First-principles data

| compound | symmetry | system | functional | hydrolysis reaction energy ΔE for H2Te generation [eV per H₂O] |
|---|---|---|---|---|
| Ga2SiTe | No. 122 | anion: Te | r²SCAN+rVV10 | -0.35 |